DFT results

W2SeTe3 (space group #156), +2.4% uniaxial strain along [11-20], other dimensions held
functional: PBE0
calculated electronic band gap: 1.7 eV